Computed values

We ran r2SCAN+rVV10 on monoclinic C13H14Br2Ti (space group C2/c) and found that its nearest neighbours (C–H) is 1.08 Å, its nearest neighbours (C–C) is 1.40 Å, its nearest neighbours (Ti–C) is 2.33 Å and its nearest neighbours (Ti–Br) is 2.51 Å.
When K2NpCl6 (space group C2/m) is calculated with r2SCAN+rVV10, the nearest neighbours (Np–Cl) is 2.60 Å and the nearest neighbours (K–Cl) is 3.11 Å.
When orthorhombic Sc3FeB7 (space group Cmcm) is calculated with r²SCAN, the nearest neighbours (B–B) is 1.71 Å, the nearest neighbours (Fe–B) is 2.18 Å and the nearest neighbours (Sc–B) is 2.47 Å.
We ran r²SCAN on cubic K3Cd4F12 (space group Im-3) and found that its nearest neighbours (Cd–F) is 2.18 Å and its nearest neighbours (K–F) is 2.73 Å.
When trigonal SrPaMoO6 (space group P-31c) is calculated with r²SCAN, the nearest neighbours (Mo–O) is 1.97 Å, the nearest neighbours (Pa–O) is 2.17 Å and the nearest neighbours (Sr–O) is 2.56 Å.
We ran r²SCAN on triclinic Fe2Co3Pt (space group P-1) and found that its nearest neighbours (Fe–Co) is 2.49 Å and its nearest neighbours (Co–Pt) is 2.51 Å.
We ran r²SCAN on hexagonal GdMgPt (space group P-62m) and found that its nearest neighbours (Mg–Pt) is 2.72 Å and its nearest neighbours (Gd–Pt) is 3.03 Å.
When C7H3Br2N (space group C2/m) is calculated with r2SCAN+rVV10, the nearest neighbours (C–H) is 1.08 Å, the nearest neighbours (C–N) is 1.16 Å, the nearest neighbours (C–C) is 1.38 Å and the nearest neighbours (C–Br) is 1.89 Å.